SnBiSbTe$_{4}$, arsenic-for-tellurium substitution (next to 3 Bi and 3 Sn) in a sheet, substituted fraction x = 1/16 by PW91 (remark: doubtful) → M$_{tot}$ per cell 0.171 μ_B, highest spin moment of any atom 0.013 μ_B
Ga5AlAs6 in R3, neutral As vacancy (site 4 of 4), 48-atom cell, from the pure elements by DFT-PBE → formation energy 3.10 eV
FeCu3Co4Mn4Ni4 in I4mm by PET-OMat-S (machine-learned potential) → enthalpy of formation 0.03 eV/atom
TiW in Cmmm, (010)-oriented surface, 9.0 Å thin film by DFT-PBE → density of states within about 0.2 eV of the Fermi energy 1.409 states/eV per atom
Ca$_{2}$HfGeO$_{6}$ in Fm$\bar{3}$m by MACE-MPA-0 (machine-learned potential) → enthalpy of formation -2.91 eV/atom
Ga$_{3}$N$_{2}$As in I$\bar{4}$m2, (100)-oriented surface, 5.3 Å thin film by PBE+D3(BJ) → work function Φ 4.17 eV
LuSi$_{2}$NbO$_{8}$ in I$\bar{4}$m2, iron-for-silicon substitution (site 1 of 2), substituted fraction x = 1/6 by DFT-r2SCAN → highest spin moment of any atom 1.677 μ_B
Sb$_{2}$SeTe$_{2}$ in R$\bar{3}$m, sheet, 3-layer-thick film by r2SCAN+rVV10 (remark: doubtful) → E$_{vac}$ − E$_{CBM}$ 4.12 eV